DFT-r2SCAN run on Fe₇₄P₁₈B₈ glass (remark: a learned potential made the glass; this method failed its lab check) finished: vibrational thermal conductivity at 300 K = 0.88 W/(m K)
DFT-r2SCAN run on Fe₇₀Si₂₀P₅Zr₅ glass (remark: a learned potential made the glass; this method failed its lab check) finished: vibrational thermal conductivity at 300 K = 0.84 W/(m K)
DFT-r2SCAN run on Fe₄₂B₃₃Co₂₅ glass (remark: a learned potential made the glass; this method failed its lab check) finished: vibrational thermal conductivity at 300 K = 0.83 W/(m K)
DFT-r2SCAN run on Co₆₅B₂₂Zr₁₃ glass (remark: a learned potential made the glass; this method failed its lab check) finished: vibrational thermal conductivity at 300 K = 0.79 W/(m K)